First-principles data

compound, case, functional, remark, nearest-neighbour Si_ads–Ru_surf distance [Å], Si–H bond length in the adsorbate [Å]
"SiH3 adsorbate on RuSi(110) in the CsCl structure, terminated by both Ru and Si, carrying 12.3 preadsorbed O per nm²", surface cell area 0.97 nm², rev-vdW-DF2, the surface itself rearranges; the layer rearranges into a lower form than its reference; the search may have missed a lower arrangement of the layer; may include a further rebuilding of the surface, 2.54, 1.50